First-principles data

| compound | space group | case | functional | remark | result | observed |
|---|---|---|---|---|---|---|
| SnRb2Cl6 | Fm-3m | ion: Rb, by: vacancy, directions: 1 | r²SCAN+rVV10 (on a learned potential's structures, which DFT didn't relax again where its forces were small, with any size correction from that potential's own relaxations) | here with no correction for the supercell's size | V_Rb hopping barrier E_mig for the easiest percolating pathway 1.34 eV | - |
| NaCl | P63/mmc | - | r2SCAN meta-GGA | - | shear modulus μ 6 GPa; Young's modulus (Y) 16 GPa | NaCl (phase not stated): shear modulus 14.7 GPa (298 K, Hill average of single-crystal elastic constants, ultrasonic); NaCl (rock salt, Fm-3m): Young's modulus 40 GPa |